Calculated properties

According to r²SCAN, a neutral Sc monovacancy in ScPtPd2 in P4/mmm (32 atoms/cell) has a near-Fermi-level density of states (DOS, window half-width ≈ 0.4 eV) of 0.785 states/eV per atom. At the HSEsol+SOC level, a RuPt2Ni2Al5(110) slab in P4mm (t_film = 8.5 Å) shows a calculated VBM–CBM gap of 0.00 eV. According to GGA-PBEsol, YRhAuAg in Pmmm (remark: doubtful) has a near-Fermi-level density of states (DOS, window half-width ≈ 0.4 eV) of 0.192 states/eV per atom. According to GGA-PBEsol, the (110) surface of SrMg2Au in Cmcm (8.2 Å film) (remark: doubtful) has a near-Fermi-level density of states (DOS, window half-width ≈ 0.2 eV) of 0.786 states/eV per atom. At the PET-OMAD-S (machine-learned potential) level, HfSc5Au8 in Cmmm shows a compression modulus of 107 GPa. According to r²SCAN, Y-site Sc in Y3Rh9Sn3Si2 in P-62m (substitution level 1/6) has a near-Fermi-level density of states (DOS, window half-width ≈ 0.4 eV) of 0.277 states/eV per atom. At the HSE level, CsLi3Nb4S12 in Im-3 shows a density of 3.836 g/cc, a ⟨dNN⟩ of 2.490 angstrom, a cell length a of 9.236 angstrom and a mean interatomic distance between niobium and its 6 nearest neighbouring atoms of 2.438 angstrom. According to r²SCAN, In substituting for Al (next to 1 As and 3 P) in Al3B2P4As in Cm (1 in 21) has a cell length a of 12.23 angstrom, a lattice parameter b of 3.593 angstrom, a unit cell dimension c of 8.940 angstrom, a doped-site bond distance d_avg, averaged over the 4 nearest neighbours of 2.498 angstrom and an atomic volume change ΔΩ/Ω0 of 0.598 %.